[HLE16] K2ZrH6 (space group P-62m, No. 189): mean electronic dielectric constant ε_∞ = 3.450, directionally averaged long-wavelength refractive index = 1.857, birefringence (n_e − n_o) = 0.294
[DFT (LDA)] SrAg2PbCl6 (space group R-3): lowest optical phonon frequency at Γ (imaginary shown as negative) = 23.89 cm-1
[PET-OMat-S+D3(BJ) (machine-learned potential)] MgVPO2F8 (space group Cm, No. 8) (remark: doubtful: the cell is unstable against strain in DFT): B_0 = 23 GPa
[DFT-PBEsol] NbMoSi (space group P-62m): volume = 15.1 Å3/atom